{"compound": "HfFe4Si2", "space_group": "P42/mnm", "method": "DFT (PBE)", "K_0 [GPa]": 179}
{"compound": "K2NaInBi2", "space_group": "P-4m2", "method": "r2SCAN+rVV10", "K_0 [GPa]": 21}
{"compound": "RbCaAs", "space_group": "P4/nmm", "method": "r2SCAN+rVV10", "K_0 [GPa]": 24}
{"compound": "TlAsTeO6", "space_group": "P312", "method": "DFT (r2SCAN)", "K_0 [GPa]": 69}
{"compound": "EuMg2Pd", "space_group": "Cmcm", "method": "DFT (r2SCAN)", "K_0 [GPa]": 45}
{"compound": "K2NiF4-type Rb2MgF4", "space_group": "I4/mmm", "method": "DFT (r2SCAN)", "K_0 [GPa]": 47}
{"compound": "Th2NbVS6", "space_group": "P21/c", "method": "DFT (r2SCAN)", "K_0 [GPa]": 93}
{"compound": "copper aluminium disulphide", "space_group": "P-4m2", "method": "DFT (r2SCAN)", "K_0 [GPa]": 90, "experimental value": "CuAlS2 (chalcopyrite, I-42d): bulk modulus 99 GPa"}